{"formula": "orthorhombic NiRh3Al6", "sg": "Amm2, #38", "xc": "LDA", "remark": "doubtful: it includes the strain energy of another functional's geometry", "ΔH_mix relative to Ni2Al3 (I4/mmm) and Rh2Al3 (I4/mmm) [meV atom⁻¹]": 7.517}